r2SCAN+rVV10 with HSE06 band edges predicts that P3121 BaZnO2(01-12) on Fd-3m Ge(110) has a valence band offset (BaZnO2 relative to Ge) of -3.18 eV and a conduction band offset (BaZnO2 relative to Ge) of 0.127 eV.
r2SCAN+rVV10 with HSE06 band edges predicts that Fd-3m Si(111) on Pnma YF3(101) has a valence band offset (Si relative to YF3) of 7.14 eV and a conduction band offset (Si relative to YF3) of -2.06 eV.
r2SCAN+rVV10 with HSE06 band edges predicts that P212121 ZnO2H2(010) on P63/mmc AgCoO2(0001) has a valence band offset (ZnO2H2 relative to AgCoO2) of -1.95 eV and a conduction band offset (ZnO2H2 relative to AgCoO2) of 0.180 eV.
r2SCAN+rVV10 with HSE06 band edges gives the TiCoSb(110)/cubic BN(110) interface a valence band offset (TiCoSb relative to BN) of 1.81 eV and a conduction band offset (TiCoSb relative to BN) of -2.59 eV.